DFT results

- Hf₂ZrAg (space group P4/mmm): PET-MAD-S 1.6 (machine-learned potential) (remark: without LO-TO splitting) highest zone-center phonon 164 cm-1
- MgRhCuZn (space group Pmmm): DFT-PBEsol (remark: without LO-TO splitting) highest zone-center phonon 327 cm-1